hybrid DFT (HSE06) predicts that Be at the B position neighboring Be at the B position in hexagonal boron nitride (at the measured lattice, charge +1, spin 3/2, about C1 symmetry) has a net spin magnetization summed over all B sites of -0.11 electrons, a net spin magnetization summed over all Be sites of 0.01 electrons and a net spin magnetization summed over all N sites of 3.10 electrons.